First-principles data

MnPt6Zn in P4/mmm, no. 123 by DFT (PBEsol) → near-Fermi-level density of states (DOS, window half-width ≈ 0.2 eV) 0.769 states/eV per atom, spin polarization near EF 17.96 %, max. atomic spin moment ms 3.591 μB
CoGe2 in C2/m by DFT (PBEsol) → near-Fermi-level density of states (DOS, window half-width ≈ 0.2 eV) 0.470 states/eV per atom
W5As4 in I4/m, no. 87 by AM05 → near-Fermi-level density of states (DOS, window half-width ≈ 0.2 eV) 0.400 states/eV per atom
Ba2Ag6In in P-3m1, no. 164 by HSE06 hybrid DFT → near-Fermi-level density of states (DOS, window half-width ≈ 0.2 eV) 0.402 states/eV per atom
Sr2Mn4PbSi3 in Amm2, no. 38, cell parameters taken from Sr2Mn4Si3Ge by BEEF-vdW → near-Fermi-level density of states (DOS, window half-width ≈ 0.2 eV) 0.475 states/eV per atom, spin polarization near EF 9.65 %, max. atomic spin moment ms 2.034 μB
Al3Te2Se2 in C2/m, -0.75% biaxial strain in the (100) plane by vdW-DF3-opt2 → near-Fermi-level density of states (DOS, window half-width ≈ 0.2 eV) 0.221 states/eV per atom
IrCu4Ag in P3m1 by PBEsol+SOC → near-Fermi-level density of states (DOS, window half-width ≈ 0.2 eV) 0.480 states/eV per atom
FePbTeO6 in P312 by DFT (PBEsol) → near-Fermi-level density of states (DOS, window half-width ≈ 0.2 eV) 0.383 states/eV per atom, spin polarization near EF -99.99 %, max. atomic spin moment ms 1.654 μB